Calculated properties

Crystal, Space group, Case, Theory, Broken-bond fraction of the ideal bulk-truncated structure (bulk bonds ≤ 2.54 Å) [%], Fraction of undercoordinated atoms in the ideal bulk-cut structure [%]
cubic TiN, "Fm-3m, #225", "freestanding nanowire (growth direction [110], diameter 0.49 nm), 6-atom Ti3N3 repeat unit", r2SCAN, 39, 100